single Cs atom on suspended single-layer 1T-PtS2 with one V_S in the top face by rev-vdW-DF2 on r2SCAN+rVV10 geometries (remark: the same calculation in r2SCAN+rVV10 missed its lab check) -> energy relative to an adatom on the pristine sheet (at its deepest site) -0.87 eV, energy relative to an adatom on the pristine sheet (at the transition state for passing through) 5.43 eV
one Co atom on free-standing monolayer 1T-PtSe2 with one Pt vacancy by HSE06+rVV10 on r2SCAN+rVV10 geometries (remark: the same calculation in r2SCAN+rVV10 missed its lab check; the top is a crossing of two electronic states) -> energy relative to an adatom on the pristine sheet (at the transition state for passing through) -0.13 eV